Simulation summary

formula; space group; case; functional; remark; enthalpy of formation [eV per atom]
ZrHfSc2N4; P4/mmm, #123; superlattice, 1/1 stacking; r2SCAN+rVV10; doubtful: it includes the strain energy of another functional's geometry; -2.25
NiLaSiN; P4/nmm, #129; -; r2SCAN; -; -1.20